{"formula": "Au2SrSiSe4", "sg": "I222", "case": "(100) surface, 9.8 Å thick layer", "xc": "HSE", "E_vac − E_VBM [eV]": 5.70}
{"formula": "beta′-MoO3", "case": "substitutional Se on the Mo site (site 2 of 2), 1 out of 8", "xc": "LDA", "remark": "doubtful: it includes the strain energy of another functional's geometry", "substitutional energy [eV]": 9.54}
{"formula": "Ni3Sr2", "sg": "P-3m1", "case": "(10-10) surface, 7.0 Å thick layer", "xc": "r²SCAN", "net magnetic moment μ [Bohr magnetons per atom]": 0.34}
{"formula": "AlIn3Ag4Sr2", "sg": "P-4m2", "case": "neutral Sr-site vacancy, 30-atom supercell, elemental reference states", "xc": "r²SCAN", "formation energy [eV]": 3.05}